When an In atom (bonded to 5 O; to 6 O without the defect; 2.42 Å from the defect) at an O vacancy holding one H (charge +1; as H on metal; the missing O was bonded to 3 In and 1 Ga; nearest metals Ga at 1.9 Å, In at 2.3 Å, In at 2.4 Å, In at 2.5 Å and In at 3.0 Å) in InGaZnO4 in a low-density amorphous state at 5.53 g/cm³ is calculated with LAK on r2SCAN geometries (remark: such values missed their lab check, which had only other elements; a learned potential made the glass), the C_Q (e²qQ/h) of ¹¹⁵In is 222 MHz.